First-principles data

Task: estimate the HSE06 result for a Cr_Si center in zinc-blende Si₀.₅Ge₀.₅ (an ordered alloy, charge -1, spin 3/2, about C3v symmetry, nucleus: Ge with 3 Si at 2.36 to 2.37 Å and 1 Cr at 2.45 Å, 2.45 Å from the atom with the most spin) (remark: may be spin-contaminated; the isotropic part lacks core polarization).
Answer: principal ⁷³Ge hyperfine value (smallest in size) 14.0 MHz, principal ⁷³Ge hyperfine value (middle in size) 14.0 MHz and principal ⁷³Ge hyperfine value (largest in size) 14.9 MHz

Task: estimate the HSE06 result for the (P_Ge–Bi_Ge) defect complex in Ge (at the measured lattice, charge +1, spin 1/2, about Cs symmetry, nucleus: Ge with 4 Ge at 2.44 to 2.45 Å, 10.46 Å from the atom with the most spin, mean of 2 alike) (remark: this charge is never the stable one; the isotropic part lacks core polarization).
Answer: principal ⁷³Ge hyperfine value (smallest in size) -9.47 MHz, principal ⁷³Ge hyperfine value (middle in size) -9.69 MHz and principal ⁷³Ge hyperfine value (largest in size) -10.7 MHz